Simulation summary

HSE06 predicts that YLu₃Zr₂P₆ (Amm2, no. 38) (+1.5% biaxial strain in the (010) plane) has an average volume per atom of 20.8 Å^3/atom.
PBEsol predicts that Ga₅PBi₃Sb (Imm2, no. 44) has an average volume per atom of 28.5 Å^3/atom.
MACE-MPA-0 (machine-learned potential) gives NiAu₂Zn (P4/mmm, no. 123) an average volume per atom of 15.2 Å^3/atom.
PBEsol gives Cd₃PbSe₄ (R3m, no. 160) an average volume per atom of 30.4 Å^3/atom.
optPBE-vdW predicts that BaZn₃Al (I4mm, no. 107) has an average volume per atom of 23.3 Å^3/atom.
r2SCAN gives MgTiN₂ (R3̄m, no. 166) (at 1.5 GPa) an average volume per atom of 9.7 Å^3/atom.
PET-OMat-S (machine-learned potential) gives B₃N₂P (I4̄m2, no. 119) (+1.5% uniaxial strain along [100]) an average volume per atom of 7.8 Å^3/atom.
r2SCAN gives Ba₂IrZnO₆ (Fm3̄m, no. 225) (at 3 GPa) (remark: not the ground state) an average volume per atom of 13.0 Å^3/atom.